DFT results

r2SCAN+rVV10 gives (2,4-dimethylpentadienyl)(ethylcyclopentadienyl)ruthenium adsorbed on a full inhibitor layer of (dimethylamino)trimethylsilane (bound by SiMe3(NMe2) + H* → SiC3H9* + C2H7N; 0.7 per nm²) on methylated amorphous SiO$_{2}$ with 2.8 Si-CH$_{3}$/nm² and 1.4 OH/nm² (model of SiOCH) (1.45 nm² of surface per supercell) (remark: one patch of a glass that a learned potential made; the slab may have a lower form) a shortest ruthenium–hydrogen distance, from the molecule to the surface of 3.08 Å, a vertical position of the precursor's Ru atom relative to the topmost non-hydrogen atom of the unperturbed layer, positive above of 0.2 Å and an adsorbate net charge from Bader analysis of 0.02 e.